Fr4Na4TeSe3 (I4mm); r²SCAN+D4 (remark: doubtful: it includes the strain energy of another functional's geometry); energy of mixing from FrNaTe and FrNaSe in the P4/nmm structure 8.830 meV/atom